Calculated properties

Q: What does DD-PBE0 on HSE06 geometries give for the C_{i} defect in C (carbon) in Fd-3m (charge -1, spin 1/2, about C2v symmetry, nucleus: C with 4 C at 1.40 to 1.58 Å, 2.2 Å from the atom with the most spin, mean of 2 alike)?
A: The isotropic ¹³C hyperfine coupling a is 67.4 MHz, the axial ¹³C hyperfine coupling b (A∥ = a + 2b) is 5.48 MHz and the net spin on the atom (in its Voronoi cell) is 0.040 electrons.

Q: What does HSE06 give for the C_{i}–C_{i} pair in 4H-silicon carbide (4H polytype, charge +1, spin 1/2, about Cs symmetry, nucleus: C with 1 C at 1.39 Å and 3 Si at 1.88 to 1.89 Å, 1.39 Å from the atom with the most spin)?
A: The isotropic ¹³C hyperfine coupling a is 0.42 MHz, the axial ¹³C hyperfine coupling b (A∥ = a + 2b) is 11.1 MHz, the net spin on the atom (in its Voronoi cell) is 0.098 electrons, the net s spin on the atom (in its PAW sphere) is 0.002 electrons and the net p spin on the atom (in its PAW sphere) is 0.055 electrons.